Calculations on Ta2Nb2Pt (Cm) with PBEsol (remark: without LO-TO splitting) yield a highest Γ-point phonon frequency of 239 cm^-1.
Calculations on AlMnPdRu (F-43m) (using the MnRuNiAl cell parameters) with r2SCAN yield a net spin moment of 1.02 μB/atom.
Calculations on InTiZr (I4mm) with PBEsol+SOC yield a density of states within about 0.2 eV of the Fermi energy of 0.707 states/eV per atom and an average v$_F$ of 3.115 10⁵ m/s.
With PBEsol+D3(BJ), we obtain for BaOSZn (P6$_3$mc) an enthalpy of formation of -1.98 eV/atom.
With r2SCAN, we obtain for CCr$_2$Sn (P6$_3$/mmc) (remark: doubtful: the run may have ended in a false, metastable or unconverged electronic or spin state) a V/N of 13.0 Å³ per atom.
Calculations on Au$_2$RhSc (P4/mmm) with PET-MAD-S 1.6 (machine-learned potential) yield an incompressibility of 138 GPa.
Calculations on CuGeZr (I4/mmm) with PBEsol yield an enthalpy of formation of -0.67 eV/atom.
Calculations on ClFHNa (Pmn2$_1$) with AFQMC yield an atomization energy per atom of 3.286 eV/atom.
With rSCAN, we obtain for I$_4$KLi$_2$Rb (Amm2) an enthalpy of formation of -1.65 eV/atom.
Calculations on Al$_4$CaRhSi$_2$ (P4/mmm) (using the SrRhAl$_4$Si$_2$ cell parameters) with r2SCAN yield a mean nearest-neighbour distance of 2.565 Å and a mean distance between the calcium site and the 16 closest atoms of 3.338 Å.
With PBEsol, we obtain for BaPdH2 (R-3m) (remark: doubtful) a mean electronic dielectric constant ε$_∞$ of 7.880 and a zero-frequency electronic refractive index (directional average) of 2.807.
With HSE06+D3(BJ), we obtain for HfTiTe4 (P2/m) (at 1.5 GPa) a minimum optical phonon frequency ω$_{min}$ at the Γ point (imaginary modes negative) of 79.80 cm^-1.
With HSE06, we obtain for Al$_3$As$_3$GaP (Cm) ((010) plane strained biaxially by -1.5%, remaining dimensions unchanged) a calculated direct gap E$_g$,dir of 2.438 eV.
Calculations on Au$_3$In$_4$ (R-3m) with HISS yield a density of states within about 0.2 eV of the Fermi energy of 0.296 states/eV per atom.
With optPBE-vdW, we obtain for As$_3$BIn$_4$Sb$_2$ (Cm) a density of states within about 0.2 eV of the Fermi energy of 0.081 states/eV per atom.
Calculations on As$_2$SnZn (R3m) with r2SCAN yield a density of states within about 0.2 eV of the Fermi energy of 0.034 states/eV per atom.
With SevenNet-0 (machine-learned potential), we obtain for AgW$_7$ (C2/m) a V/N of 16.3 Å³ per atom.
With HISS, we obtain for paramontroseite O$_2$V (-2% isotropic strain within the (001) plane) a net spin moment of 0.33 μB/atom.
With LDA, we obtain for PbTe2 (I4/mcm) (+6.75% shear strain between [110] and [001]) a density of states within about 0.2 eV of the Fermi energy of 0.154 states/eV per atom, an elastic strain energy of 9.711 meV per atom and a shear component of the stress tensor of 1.532 GPa.
Calculations on GaN$_6$Sc$_5$ (Pmmm) (using the Sc$_5$InN$_6$ cell parameters) with HSE06 yield a mean nearest-neighbour distance of 2.240 Å and a mean distance between the gallium site and the 6 closest atoms of 2.230 Å.
Calculations on KRb2ScCl6 (R-3) with PBEsol yield a mean electronic dielectric constant ε$_∞$ of 2.705, a zero-frequency electronic refractive index (directional average) of 1.645 and a birefringence (n$_e$ − n$_o$) of 0.013.
With PBEsol, we obtain for Al$_4$Co (I4/mmm) (shear strain of +1.12% between the [110] and [001] directions) an e-ph coupling constant of 0.327 and an electronic mean free path ℓ at 300 K of 12.59 nm.
With PBEsol+SOC, we obtain for Heusler Co$_2$FeIn (Fm-3m) a calculated band-gap energy of 0.00 eV.
With AM05, we obtain for AsCd$_4$P$_2$Rb (R-3m) (remark: doubtful: it includes the strain energy of another functional's geometry) an enthalpy of formation of -0.18 eV/atom.